{"compound": "Rb2SeS2", "space_group": "Cmc21", "method": "r2SCAN+rVV10", "density ρ [g cm⁻³]": 3.46, "decomposition energy (negative if stable) [meV atom⁻¹]": -6, "cohesive energy (E_coh) [eV atom⁻¹]": 3.08}
{"compound": "SrRu2O8", "space_group": "R-3", "method": "r2SCAN meta-GGA", "density ρ [g cm⁻³]": 3.97, "decomposition energy (negative if stable) [meV atom⁻¹]": 84, "cohesive energy (E_coh) [eV atom⁻¹]": 4.66, "DOS at E_F [per eV per atom]": 0.57}
{"compound": "Li2MnCrO4", "space_group": "C2/m", "method": "r2SCAN meta-GGA", "density ρ [g cm⁻³]": 4.29, "decomposition energy (negative if stable) [meV atom⁻¹]": 31, "cohesive energy (E_coh) [eV atom⁻¹]": 4.94}
{"compound": "Sc12Ni5Sb", "space_group": "Immm", "method": "r2SCAN meta-GGA", "density ρ [g cm⁻³]": 4.47, "decomposition energy (negative if stable) [meV atom⁻¹]": -5, "cohesive energy (E_coh) [eV atom⁻¹]": 4.55, "DOS at E_F [per eV per atom]": 0.78}
{"compound": "Ag2CuAsS4", "space_group": "I-4", "method": "r2SCAN meta-GGA", "density ρ [g cm⁻³]": 4.77, "decomposition energy (negative if stable) [meV atom⁻¹]": 13, "cohesive energy (E_coh) [eV atom⁻¹]": 3.23}
{"compound": "Mn2FeSi", "space_group": "F-43m", "method": "r2SCAN meta-GGA", "density ρ [g cm⁻³]": 7.13, "decomposition energy (negative if stable) [meV atom⁻¹]": 53, "cohesive energy (E_coh) [eV atom⁻¹]": 4.17, "DOS at E_F [per eV per atom]": 0.39}
{"compound": "La2Zn3Ge6", "space_group": "Cmcm", "method": "r2SCAN meta-GGA", "density ρ [g cm⁻³]": 6.75, "decomposition energy (negative if stable) [meV atom⁻¹]": -17, "cohesive energy (E_coh) [eV atom⁻¹]": 3.71, "DOS at E_F [per eV per atom]": 0.23}
{"compound": "Tb2Fe14Ga3C2", "space_group": "C2/m", "method": "r2SCAN meta-GGA", "density ρ [g cm⁻³]": 8.01, "decomposition energy (negative if stable) [meV atom⁻¹]": 89, "DOS at E_F [per eV per atom]": 0.53}
{"compound": "Cd6GeO8", "space_group": "Fm-3m", "method": "r2SCAN meta-GGA", "density ρ [g cm⁻³]": 7.31, "decomposition energy (negative if stable) [meV atom⁻¹]": 22, "cohesive energy (E_coh) [eV atom⁻¹]": 3.58}
{"compound": "LuFe4P2", "space_group": "P42/mnm", "method": "DFT (PBEsol)", "density ρ [g cm⁻³]": 9.16, "decomposition energy (negative if stable) [meV atom⁻¹]": -8, "DOS at E_F [per eV per atom]": 0.90}
{"compound": "IrPt4", "space_group": "R-3m", "method": "r2SCAN meta-GGA", "density ρ [g cm⁻³]": 21.29, "decomposition energy (negative if stable) [meV atom⁻¹]": 34, "DOS at E_F [per eV per atom]": 1.60}
{"compound": "Li3FeV4O12", "space_group": "P1", "method": "r2SCAN+U", "density ρ [g cm⁻³]": 3.31, "decomposition energy (negative if stable) [meV atom⁻¹]": 50}
{"compound": "Cu2CdSiSeS3", "space_group": "Cm", "method": "r2SCAN+rVV10", "density ρ [g cm⁻³]": 4.69, "decomposition energy (negative if stable) [meV atom⁻¹]": 12, "cohesive energy (E_coh) [eV atom⁻¹]": 3.88}
{"compound": "Ti4Zn2O", "space_group": "Fd-3m", "method": "r2SCAN meta-GGA", "density ρ [g cm⁻³]": 5.84, "decomposition energy (negative if stable) [meV atom⁻¹]": 37, "cohesive energy (E_coh) [eV atom⁻¹]": 4.47, "DOS at E_F [per eV per atom]": 0.52}
{"compound": "Tl2SrO4", "space_group": "Pnma", "method": "r2SCAN+rVV10", "density ρ [g cm⁻³]": 9.26, "decomposition energy (negative if stable) [meV atom⁻¹]": -42, "cohesive energy (E_coh) [eV atom⁻¹]": 4.11}
{"compound": "elpasolite Cs2AgBiCl6", "method": "r2SCAN+rVV10", "density ρ [g cm⁻³]": 4.29, "decomposition energy (negative if stable) [meV atom⁻¹]": -16, "cohesive energy (E_coh) [eV atom⁻¹]": 3.16}
{"compound": "ScPdSn", "space_group": "P-62m", "method": "r2SCAN meta-GGA", "density ρ [g cm⁻³]": 7.69, "decomposition energy (negative if stable) [meV atom⁻¹]": -33, "cohesive energy (E_coh) [eV atom⁻¹]": 4.67, "DOS at E_F [per eV per atom]": 0.28}
{"compound": "Ca3SnTe4", "space_group": "R-3m", "method": "r2SCAN meta-GGA", "density ρ [g cm⁻³]": 4.76, "decomposition energy (negative if stable) [meV atom⁻¹]": 25, "cohesive energy (E_coh) [eV atom⁻¹]": 3.81}
{"compound": "Pd3Pb2S2", "space_group": "I213", "method": "r2SCAN+rVV10", "density ρ [g cm⁻³]": 9.17, "decomposition energy (negative if stable) [meV atom⁻¹]": 11, "cohesive energy (E_coh) [eV atom⁻¹]": 4.13, "DOS at E_F [per eV per atom]": 0.33, "experiment": "Pd3Pb2S2 (laflammeite, monoclinic): density 9.41 g/cm³ (natural mineral, calculated from X-ray cell)"}
{"compound": "ordered SrSe0.75S0.25", "space_group": "R-3m", "method": "r2SCAN+rVV10", "density ρ [g cm⁻³]": 4.35, "decomposition energy (negative if stable) [meV atom⁻¹]": 4, "cohesive energy (E_coh) [eV atom⁻¹]": 4.78}
{"compound": "BaLaCu10", "space_group": "Pmmm", "method": "r2SCAN meta-GGA", "density ρ [g cm⁻³]": 7.84, "decomposition energy (negative if stable) [meV atom⁻¹]": 40, "cohesive energy (E_coh) [eV atom⁻¹]": 3.79, "DOS at E_F [per eV per atom]": 0.48}
{"compound": "211 MAX phase Nb2AlC", "method": "r2SCAN meta-GGA", "density ρ [g cm⁻³]": 6.41, "cohesive energy (E_coh) [eV atom⁻¹]": 6.61, "DOS at E_F [per eV per atom]": 0.391, "experiment": "density 6.34 g/cm³ (polycrystal)"}
{"compound": "LiCa3Ga3", "space_group": "C2/m", "method": "DFT (PBEsol)", "density ρ [g cm⁻³]": 3.31, "decomposition energy (negative if stable) [meV atom⁻¹]": 29, "DOS at E_F [per eV per atom]": 0.67}
{"compound": "Ti6C4As", "space_group": "Cmcm", "method": "r2SCAN meta-GGA", "density ρ [g cm⁻³]": 5.21, "decomposition energy (negative if stable) [meV atom⁻¹]": -24, "cohesive energy (E_coh) [eV atom⁻¹]": 6.61, "DOS at E_F [per eV per atom]": 0.22}
{"compound": "CaBi2", "space_group": "Cmcm", "method": "r2SCAN meta-GGA", "density ρ [g cm⁻³]": 8.13, "decomposition energy (negative if stable) [meV atom⁻¹]": 8, "cohesive energy (E_coh) [eV atom⁻¹]": 2.83, "DOS at E_F [per eV per atom]": 0.29}
{"compound": "TiAu2", "space_group": "I4/mmm", "method": "DFT (PBEsol)", "density ρ [g cm⁻³]": 14.87, "decomposition energy (negative if stable) [meV atom⁻¹]": -54, "DOS at E_F [per eV per atom]": 0.47}
{"compound": "Ca2PF", "space_group": "Pmmn", "method": "r2SCAN meta-GGA", "density ρ [g cm⁻³]": 2.55, "decomposition energy (negative if stable) [meV atom⁻¹]": 23, "cohesive energy (E_coh) [eV atom⁻¹]": 4.52}
{"compound": "LiAsO3", "space_group": "C2/c", "method": "r2SCAN meta-GGA", "density ρ [g cm⁻³]": 3.72, "decomposition energy (negative if stable) [meV atom⁻¹]": 27, "cohesive energy (E_coh) [eV atom⁻¹]": 4.28, "experiment": "density 3.66 g/cm³ (single crystal, pycnometry)"}
{"compound": "GdBi3Fe4O12", "space_group": "Pm", "method": "r2SCAN meta-GGA", "density ρ [g cm⁻³]": 8.42, "decomposition energy (negative if stable) [meV atom⁻¹]": 24, "cohesive energy (E_coh) [eV atom⁻¹]": 4.96}
{"compound": "Tl2BeSnTe4", "space_group": "I-42m", "method": "r2SCAN+rVV10", "density ρ [g cm⁻³]": 7.08, "decomposition energy (negative if stable) [meV atom⁻¹]": 28, "cohesive energy (E_coh) [eV atom⁻¹]": 3.08}
{"compound": "Mn3As", "space_group": "Cmcm", "method": "r2SCAN meta-GGA", "density ρ [g cm⁻³]": 6.70, "decomposition energy (negative if stable) [meV atom⁻¹]": -3, "cohesive energy (E_coh) [eV atom⁻¹]": 3.41, "DOS at E_F [per eV per atom]": 0.35}
{"compound": "Ta5Re3", "space_group": "Im-3m", "method": "r2SCAN meta-GGA", "density ρ [g cm⁻³]": 18.39, "decomposition energy (negative if stable) [meV atom⁻¹]": 44, "cohesive energy (E_coh) [eV atom⁻¹]": 8.20, "DOS at E_F [per eV per atom]": 0.30}